half-Heusler YNiSb (structure from r2SCAN relaxation) was studied in G₀W₀@PBE, where its computed electronic band gap equals 0.39 eV.
Within r²SCAN, the 197Au Mössbauer spectrum of BaMgPdAu (space group R3m) is found to have a quadrupolar splitting for Au of 2.19 mm/s, a principal EFG component V_zz at the Au site of 20.7 ×10²¹ V/m² and a η of the EFG at Au of 0.00.
Within r²SCAN, Sc2Mg3Ag2Au (space group P-4m2) is found to have a magnitude of e²qQ/h at the Au site of 40.4 MHz and a highest-frequency Au NQR line of 20.2 MHz.
Within r²SCAN, the 197Au Mössbauer spectrum of Sc2ZrAu2 (space group P4/mbm) is found to have a quadrupolar splitting for Au of 3.71 mm/s, a principal EFG component V_zz at the Au site of 34.8 ×10²¹ V/m² and a η of the EFG at Au of 0.18.
Within GW (G₀W₀@HSE06), Ag3SbSe4 (space group I-42m) is found to have a computed min. direct gap of 0.79 eV.
Within r²SCAN, La3Pt2Sn4 (space group C2/m) is found to have a principal EFG component V_zz at the Pt site of 13.2 ×10²¹ V/m² and a η of the EFG at Pt of 0.70.
Within r²SCAN, MgTi3Ni4 (space group R-3m) is found to have an elastic modulus c14 of -2.9 GPa.
Gadolinium at the lanthanum position (Gd_La) in La6WO12 (space group R-3) was studied in r2SCAN with HSE06 band edges (remark: further charges may be stable; 4f levels left out), where its (1+/2+) charge transition level above the VBM equals 0.78 eV and its (0/1+) charge transition level above the VBM equals 0.90 eV.
The 121Sb Mössbauer parameters of Y6RuSb2 (space group P-62m) was studied in r2SCAN+rVV10, where its Sb Mössbauer quadrupole coupling constant e²qQ equals 1.12 mm/s, its principal EFG component V_zz at the Sb site equals -2.56 ×10²¹ V/m² and its η of the EFG at Sb equals 0.24.
Within r2SCAN with HSE06 band edges, interstitial selenium (Se_i) in Cd2OSe (space group I-42d) (at the chemical potential limit most favorable to the defect) is found to have a charge-state +4 formation energy (E_F at the VB maximum) of 0.41 eV and a charge-state +2 formation energy (E_F at the VB maximum) of 0.51 eV.
Within r2SCAN+rVV10, BaSrNiRh (space group R3m) is found to have a principal EFG component V_zz at the Ba site of -5.35 ×10²¹ V/m², a η of the EFG at Ba of 0.00, a magnitude of e²qQ/h at the Ba site of 30.5 MHz, a highest-frequency Ba NQR line of 15.3 MHz, a principal EFG component V_zz at the Sr site of 0.08 ×10²¹ V/m² and a η of the EFG at Sr of 0.00.
Within G₀W₀@r2SCAN, Bi6Cu3S10I (space group Pnma) (on the r2SCAN structure) is found to have a computed min. direct gap of 1.28 eV.
Cs2N2F (space group C2/m) was studied in r2SCAN+rVV10, where its energy above the convex hull equals 21 meV per atom, its cohesive energy per atom equals 3.73 eV atom⁻¹ and its mass per unit volume equals 4.13 g/cc.
Yb3Ge5/Ga2AsP (110) was studied in r²SCAN, where its interfacial energy per unit area (γ_int) equals -0.16 J/m^2.
ZnSn(SO4)3 (space group R3c) was studied in r²SCAN, where its slope of E_g versus pressure equals 256 meV/GPa.
Within r2SCAN with HSE06 band edges, manganese at the gallium position (Mn_Ga) in Sr3Ga3SbSi2O14 (space group P321) (at the chemical potential limit most favorable to the defect) (remark: further charges may be stable) is found to have an E_form (E_F at midgap) of 0.31 eV.
orthorhombic P (010) with an orthorhombic SrSnO3 (001) overlayer was studied in r2SCAN+rVV10, where its work of separation (WoS) equals 0.55 J/m^2 and its interface dipole equals 0.11 eV.
Within r²SCAN, the 197Au Mössbauer parameters of Sr3Au2Ge4 (space group C2/m) is found to have a quadrupolar splitting for Au of 3.24 mm/s, a principal EFG component V_zz at the Au site of 30.6 ×10²¹ V/m² and a η of the EFG at Au of 0.01.
Ti2CoAl (space group I4/mmm) was studied in r²SCAN, where its atomic volume equals 14.6 Å3/atom.
The 197Au Mössbauer parameters of Zr3Mn2Au (space group P4/mmm) was studied in r²SCAN, where its quadrupolar splitting for Au equals -2.47 mm/s, its principal EFG component V_zz at the Au site equals -23.2 ×10²¹ V/m² and its η of the EFG at Au equals 0.00.
Within r²SCAN, Sr4BiO6 (space group R-3c) is found to have a computed min. direct gap of 0.46 eV and a computed band gap with SOC of 0.45 eV.
ordered Ba0.5Sr1.5Ag (space group C2/m) was studied in r²SCAN, where its D(E_F) equals 0.71 per eV per atom and its bare electronic specific heat coefficient γ equals 5.01 mJ/(mol K²).
Ti2Te3 (space group R-3) was studied in r2SCAN+SOC, where its local orbital moment on Te for spin quantisation along the c axis equals 0.006 μ_B and its orbital moment per Te atom (M ∥ a) equals 0.005 μ_B.
Within r2SCAN+rVV10, the 197Au Mössbauer parameters of K3AuS2 (space group R-3c) is found to have a quadrupolar splitting for Au of -6.50 mm/s, a principal EFG component V_zz at the Au site of -61.3 ×10²¹ V/m² and a η of the EFG at Au of 0.00.